Computed values

When the bcc W(110) / 7 atomic planes of hcp Ti(0001) / bcc W(110) junction (listed from the bottom up, matched at 15:14:15 surface cells, strained by up to 1.3%, close-packed rows parallel) is calculated with DFT-r2SCAN (remark: an idealized interface), the vertical distance between the facing atomic planes of Ti and the W above it is 2.29 angstrom and the closest Ti–W contact distance between the Ti and the overlying W is 2.67 angstrom.